First-principles data

[DFT (PBEsol)] CaRu₂Zr₂ [#139]: density of states within about 0.2 eV of the Fermi level = 0.649 states/eV per atom, shear modulus (Hill average) = 20.69 GPa, Young's modulus (Hill average) = 58.43 GPa, elastic constant C11 = 135.5 GPa, elastic constant C12 = 104.1 GPa, elastic constant C13 = 87.30 GPa
[PET-OMat-S (machine-learned potential)] C₂Hf₃N₂Ta [#65] (remark: without LO-TO splitting): highest zone-center phonon = 677 cm⁻¹
[DFT (PBEsol)] Mo₂Si [#162]: formation energy = 0.28 eV per atom
[DFT (PBEsol)] AlGa₂N₃ [#20] (remark: without LO-TO splitting): highest zone-center phonon = 735 cm⁻¹
[PBEsol+SOC] Ga2AlPAs2 [P3m1], at 2 GPa: calculated band gap = 1.01 eV
[DFT (r2SCAN)] MgYZnGe2 [P3m1]: resistivity from phonons at 300 K (in the basal plane) = 18.11 μΩ cm, resistivity from phonons at 300 K (along c) = 19.00 μΩ cm, electron-phonon coupling constant λ = 0.362, electrons' mean free path at 300 K = 9.285 nm
[MACE-MPA-0 (machine-learned potential)] ordered Rh₂Ga₀.₅Al₀.₅Sn [#47]: volume = 15.5 Å³ per atom
[hybrid DFT (HSE06)] Ca4N2ClI [R-3m], -1.2% biaxial strain in the (11-20) plane: lattice constant a = 3.701 Å, lattice constant c = 41.17 Å, density = 3.546 g/cm³, mean distance to the nearest neighbour = 2.599 Å, shortest distance from Cl to its first shell of neighbours = 2.943 Å, longest distance from Cl to its first shell of neighbours = 2.961 Å
[DFT (r2SCAN)] Sr2Au2NiO2Se2 [I4/mmm], on the lattice of Sr2Ag2NiO2Se2: magnetic moment = 0.19 μB per atom
[r2SCAN+D3(BJ)-ATM] CaTlO6Cl [P312] (remark: doubtful): hole mass (harmonic mean over directions) = 4.688 m_e
[DFT (PBEsol)] ScTlSnBr6 [P312], +0.75% uniaxial strain along [1-100]: volume = 34.9 Å³ per atom
[hybrid DFT (HSE06)] InMg₃Pd₂ [#123]: density of states within about 0.2 eV of the Fermi level = 0.291 states/eV per atom
[PET-OMat-S (machine-learned potential)] ordered CdS₀.₄Se₀.₄Te₀.₂ [#160]: bulk modulus = 60 GPa
[SCAN+rVV10] Cs2RbTlCl4 [I4/mmm]: calculated band gap = 4.23 eV
[hybrid DFT (HSE06)] Hf₅Ta₂ [#139]: calculated band gap = 0.00 eV
[SevenNet-0 (machine-learned potential)] Ti2MoZn3 [P4/mmm]: formation energy = -0.14 eV per atom